Simulation summary

aqueous-phase [In(C10H8N2)(H2O)4]3+, octahedral, singlet, ligand bound by 2 ring N; ligand, in any protonation state: 2,2′-bipyridine by B3LYP-D4/C-PCM with 12 explicit outer waters → mean bond length from In to the ligand's ring N 2.248 Å, mean bond length from In to water 2.197 Å, number of hydrogen bonds donated to the outer waters 8, number of hydrogen bonds accepted from the outer waters 0.00
aqueous-phase [In(C5H5N)(H2O)5]3+, octahedral, singlet, ligand bound by 1 ring N; ligand, in any protonation state: pyridine by B3LYP-D4/C-PCM with 12 explicit outer waters → mean bond length from In to the ligand's ring N 2.249 Å, mean bond length from In to water 2.199 Å, number of hydrogen bonds donated to the outer waters 10, number of hydrogen bonds accepted from the outer waters 1
aqueous-phase [In(C6H5N3)(H2O)5]3+, octahedral, singlet, ligand bound by 1 ring N, protonated at ring N; ligand, in any protonation state: benzotriazole by B3LYP-D4/C-PCM with 12 explicit outer waters → mean bond length from In to the ligand's ring N 2.231 Å, mean bond length from In to water 2.209 Å, number of hydrogen bonds donated to the outer waters 11, number of hydrogen bonds accepted from the outer waters 3